Simulation summary

At the r²SCAN on HSE06 geometries level, As on N's site next to B on Ga's site in wurtzite GaN (P63mc) (charge +1, spin 1/2, about Cs symmetry) shows a sum of As atomic spin populations of 0.34 electrons, a sum of B atomic spin populations of 0.06 electrons, a sum of Ga atomic spin populations of 0.06 electrons and a sum of N atomic spin populations of 0.54 electrons.

At the rev-vdW-DF2 level, the band of the Si-O stretch of O bonded to Hf and Si (mixed with the Si-O stretch of OH bonded to Si; one mode per cell) at the reacting site after the step O-Hf(OMe)3* → O-HfH(OMe)2* + H2C=O (earlier: Hf(OMe)4 monomer binds at O-H and loses OMe as MeOH) on α-cristobalite SiO2(101) surface with 4.9 single silanol groups per nm² (1.6 nm² per periodic cell) (remark: the product may have lower forms) shows a mean length of the bonds involved in the stretch of 1.625 Å.

According to HSE06 on r²SCAN+rVV10 geometries, wurtzite AlN with 8.33% Y on the cation sublattice ((0001) film, -1% biaxial strain, Al44Y4N48 SQS cell, homogeneous polarization switching via the h-BN-like structure) (remark: not checked against measurements) has a polarization reversal barrier of 476.9 meV per formula unit.

At the transition-state theory on HSE06-D3(BJ)//r²SCAN+rVV10 with a ωB97M-V cluster correction level, the etch step (*C)2(*CF)CF + F(g) → (*C)2CF2 + *CF• (F• breaking the C-C dimer bond) on F-saturated diamond(100)-(2×1) dimer rows, one F per dimer atom (1.01 nm² slab cell) (remark: r2SCAN+rVV10 missed its lab check on barriers; semilocal DFT tends to lower or remove radicals' barriers) shows a log10 of the rate in s⁻¹ at which a free site reacts over the barrier with the gas at 1 Torr, 25 °C of -44.8, a log10 of the rate in s⁻¹ at which a free site reacts over the barrier with the gas at 1 Torr, 250 °C of -24.0 and a log10 of the rate in s⁻¹ at which a free site reacts over the barrier with the gas at 1 Torr, 600 °C of -12.9.